Calculated properties

Formula	Symmetry	Case	Method	Remark	Computed band gap [eV]	experiment
BaSrGe	F-43m	on the lattice of BaSrSi	HSE	-	0.6	-
ordered In0.8Al0.2N	I-4m2, No. 119	-	HSE	-	1.1	-
Sr2AlNbO6	Fm-3m	-0.5% biaxial strain in the (110) plane	GGA-PBEsol	-	3.0	-
Mg3SnS4	P4/mmm, No. 123	-	vdW-DF	doubtful: so small a gap may close between the k-points	0.1	-
orthorhombic SnS	Pnma, No. 62	-	optPBE-vdW	-	1.1	band gap 1.1 eV (herzenbergite, indirect)
Cs2PtH2	I4/mmm	-	evGW@r2SCAN	-	3.1	-
alpha-V2O5	Pmmn	-	HSE	-	3.4	band gap 2.2 eV
ordered Sc0.25Ga0.25Al0.5N	Pmm2, No. 25	+4.5% biaxial strain in the (001) plane	HSE	-	3.7	-
SrScPt2Zn	I-4m2, No. 119	-	HISS	-	0.0	-
NaYSe2	P-3m1, No. 164	-	DD-PBE0	-	2.8	-
SrSn2Br5Cl	Cm, No. 8	on the lattice of SrPb2Br5Cl	B1WC	-	3.5	-
Ca2AlCoO5	P1, No. 1	-	HSE	not the ground state	2.5	-
CaFe2O4-type SrIn2O4	-	-	PBE0	-	4.2	band gap 3.6 eV (tunnel structure)
CuAu-ordered Ga0.5Al0.5N	-	at 7.5 GPa	PBE0	-	5.2	-
TiSiC2	P63mc, No. 186	-	PBEsol+DMFT	-	1.2	-
MnGaSi	I4/mmm	-2% biaxial strain in the (001) plane	HISS	-	0.0	-